## Mg₂PbS₃ [P3̄m1]
MACE-MPA-0 (machine-learned potential) results
lowest zone-center optical phonon frequency (negative if imaginary): 61.45 cm^-1

## RuCu₄Al₅ [C2/m]
MACE-MPA-0 (machine-learned potential) results
lowest zone-center optical phonon frequency (negative if imaginary): 81.64 cm^-1

## wolframite-type gallium tantalate [P2/c]
PET-OMAD-S (machine-learned potential) results
lowest zone-center optical phonon frequency (negative if imaginary): 116.0 cm^-1

## PbCdSe2 [C2/m]
PET-MAD-S 1.6 (machine-learned potential) results
lowest zone-center optical phonon frequency (negative if imaginary): 37.44 cm^-1

## Nb₂MoRu [P4/mmm]
MACE-MPA-0 (machine-learned potential) results
lowest zone-center optical phonon frequency (negative if imaginary): 128.5 cm^-1

## W₃Se₄ [P6₃/m]
GFN1-xTB (tight binding) results
remark: doubtful: it relaxed to a cell whose proportions differ from the given one's by over 8%
lowest zone-center optical phonon frequency (negative if imaginary): 50.58 cm^-1

## ScAl₆BN₈ [P3m1]
PBEsol results
lowest zone-center optical phonon frequency (negative if imaginary): 51.52 cm^-1
ε_∞ (isotropic average): 5.097
isotropically averaged refractive index n(λ → ∞): 2.258
Δn (n_e − n_o): -0.035

## HfAuSi₂ [P4/nmm]
SevenNet-l3i5 (machine-learned potential) results
lowest zone-center optical phonon frequency (negative if imaginary): -47.39 cm^-1

## hcp Ru [P63/mmc], -1.6% biaxial strain in the (0001) plane
CHGNet 0.3.0 (machine-learned potential) results
lowest zone-center optical phonon frequency (negative if imaginary): 34.94 cm^-1

## Ti₃ZrRu₄ [C2/m]
PBEsol results
lowest zone-center optical phonon frequency (negative if imaginary): 111.4 cm^-1

## ZnHg₂S₃ [Cc]
SevenNet-0 (machine-learned potential) results
lowest zone-center optical phonon frequency (negative if imaginary): 29.72 cm^-1

## Ta₄RhSi [I422]
PBEsol results
lowest zone-center optical phonon frequency (negative if imaginary): 90.06 cm^-1

## CdHgSSe [P3m1]
PBEsol+D3(BJ) results
lowest zone-center optical phonon frequency (negative if imaginary): 19.50 cm^-1

## Hf₂Zr₄MnSn₂ [Amm2]
MACE-MPA-0 (machine-learned potential) results
remark: doubtful: it relaxed to a cell whose proportions differ from the given one's by over 8%
lowest zone-center optical phonon frequency (negative if imaginary): 54.26 cm^-1

## lanthanum copper oxysulfide (LaCuOS) [P4/nmm], lattice fixed to that of LaCuOSe
r2SCAN results
lowest zone-center optical phonon frequency (negative if imaginary): 41.14 cm^-1
ε_∞ (isotropic average): 6.553
isotropically averaged refractive index n(λ → ∞): 2.560

## Pd₄Te₃SeCl₈ [Cm]
MACE-MPA-0+D3(BJ) (machine-learned potential) results
lowest zone-center optical phonon frequency (negative if imaginary): -68.83 cm^-1

## MoAl₈ [I4/mmm]
PET-OMat-S (machine-learned potential) results
lowest zone-center optical phonon frequency (negative if imaginary): 106.3 cm^-1

## C₂H₆Zn [P2₁/c], at 8 GPa
LDA results
lowest zone-center optical phonon frequency (negative if imaginary): 72.16 cm^-1

## C₁₂H₁₆Cl₄N₂O₆Pt [P1̄], at 2 GPa
PET-MAD-S 1.6+D3(BJ) (machine-learned potential) results
lowest zone-center optical phonon frequency (negative if imaginary): 56.85 cm^-1

## TiIr₄Cu [F4̄3m]
r2SCAN results
lowest zone-center optical phonon frequency (negative if imaginary): -97.75 cm^-1

## YGaO₃ [Pm3̄m]
BEEF-vdW results
lowest zone-center optical phonon frequency (negative if imaginary): -170.7 cm^-1

## C₅H₁₀N₂O₆ [P2₁], at 2 GPa
rVV10 results
lowest zone-center optical phonon frequency (negative if imaginary): 71.36 cm^-1

## MnFe₃Ga₄ [P4/mmm]
PBEsol results
lowest zone-center optical phonon frequency (negative if imaginary): 98.54 cm^-1

## RuPtCuAl₃ [Pmm2]
PET-OMat-S (machine-learned potential) results
lowest zone-center optical phonon frequency (negative if imaginary): -95.07 cm^-1

## Cu5RuAl6 [Cmmm]
PBEsol results
lowest zone-center optical phonon frequency (negative if imaginary): 59.84 cm^-1

## Cd₂BeS₂Se [Imm2]
PET-MAD-S 1.6 (machine-learned potential) results
lowest zone-center optical phonon frequency (negative if imaginary): 56.27 cm^-1

## Ga₆BAs₇ [R3m]
MACE-MPA-0 (machine-learned potential) results
lowest zone-center optical phonon frequency (negative if imaginary): 33.54 cm^-1

## Pb₄Mg₂Se₅Te [P3̄m1]
HSE06 results
lowest zone-center optical phonon frequency (negative if imaginary): 29.05 cm^-1

## C₂₄H₁₅NF₆O₈S₈ [P1̄]
rVV10 results
lowest zone-center optical phonon frequency (negative if imaginary): -926.3 cm^-1

## Sr₃Ga₃Ge₂TaO₁₄ [P321]
MACE-MPA-0 (machine-learned potential) results
lowest zone-center optical phonon frequency (negative if imaginary): 51.37 cm^-1

## C₉H₈BrNO [P1̄], at 8 GPa
rVV10 results
lowest zone-center optical phonon frequency (negative if imaginary): 81.22 cm^-1

## Ti3NbZn8 [P3m1]
PET-OMat-S (machine-learned potential) results
lowest zone-center optical phonon frequency (negative if imaginary): 83.18 cm^-1